- SiO2(101) surface in the α-cristobalite phase with a silanol number of 4.9 OH/nm² (single silanols), etch step (*NH)SiF3 + H2O(g) → *NH2 + SiF3(OH)(g) (H2O breaking the last Si-N back bond), 1.63 nm² supercell: HSE06-D3(BJ)//r2SCAN+rVV10 with a ωB97M-V cluster correction (remark: r2SCAN+rVV10 missed its lab check on barriers) activation energy Ea with respect to the adsorbed reactant state 1.47 eV, barrier height relative to the separated reactants 0.69 eV, E(TS) − E(adsorbed products) 1.73 eV
- otherwise H-covered Si(001) with a (2×1) reconstruction, reaction CH3* + H* → CH4(g) (recombinative desorption) at the two atoms of one dimer (Si-CH3 and Si-H), surface cell area 2.36 nm²: rev-vdW-DF2//r2SCAN+rVV10 (remark: r2SCAN+rVV10 missed its lab check on barriers) activation energy 2.76 eV, reverse activation barrier measured from the adsorbed final state 1.13 eV
- otherwise clean Si(001)-2×1, with one Ge atom just under the site, reaction SiH2* → SiH* + H* (decomposition of an adsorbed fragment; the group's H moves to a surface Si atom that is bonded to its site) bridging neighbouring atoms of two dimers in one row (Si and Si), 2.36 nm² cell: RPBE//r2SCAN+rVV10 (remark: r2SCAN+rVV10 missed its lab check on barriers; a state with two lone dangling bonds may have a lower, spin-polarized form) activation energy 0.78 eV, backward reaction barrier 0.63 eV
- hydroxylated monoclinic HfO2(001), with 7.6 bridging OH per nm², reaction O-H* + WF6 → O-WF5* + HF (first ligand exchange), 1.06 nm² surface cell: RPBE//r2SCAN+rVV10 (remark: r2SCAN+rVV10 missed its lab check on barriers; a barrierless path may exist; other bonds change too; the saddle may be that of another motion) activation barrier (from an intermediate) 0.86 eV, ETS relative to the separated reactants 1.01 eV, reverse barrier (from an intermediate) 0.81 eV